r2SCAN run on ZrTiSi in I4/mmm, +2.4% biaxial strain in the (001) plane finished: softest optical mode frequency at q = 0 (negative if unstable) = 134.3 cm^-1
PBEsol run on NiGe in P2_13 finished: softest optical mode frequency at q = 0 (negative if unstable) = 81.89 cm^-1
r2SCAN+D3(BJ) run on NbTe2Br2 in P-1 finished: softest optical mode frequency at q = 0 (negative if unstable) = 57.12 cm^-1
MACE-MPA-0 (machine-learned potential) run on SrCdCu4O6 in Pmm2, under biaxial strain of +2.4% in the (001) plane finished: softest optical mode frequency at q = 0 (negative if unstable) = 48.73 cm^-1